Calculated properties

PET-MAD (a learned potential) gives Si hopping along Si⁰-Si²⁺-O at a Si(110)/SiO2 interface, model D (entry 25: Si-Si 2.35 Å, Si-O-Si 134°) a formation energy E_f relative to the atom in bulk crystalline Si of 2.56 eV and a migration barrier of 1.28 eV. r2SCAN (CP2K, on a learned potential's structure) gives the interfacial O-Si⁴⁺-O hop of Ge in Si(110)/SiO2 (model D, site 20, θ(Si-O-Si) = 140° and 144°, strain ε = -5.0%) a total-energy change for the migration step of -1.83 eV and a migration barrier of 0 eV. PET-MAD (a learned potential) gives the O–Si⁴⁺–O migration pathway for N around site 1 of amorphous SiO2 sample A (Si–O–Si angles of 119° and 138°) a formation energy E_f relative to the atom in bulk crystalline Si of 3.52 eV and a total-energy change for the migration step of 0.188 eV. HSE06 with spin–orbit coupling gives wide sample 3 of the contact of amorphous Ti0.50Si0.50 on silicon with Si replaced by P at plane 5, site 3 (4 Si neighbours) an impurity segregation energy from the bulk of -0.349 eV and a change in electron barrier height (ΔΦB,n) of -0.387 eV.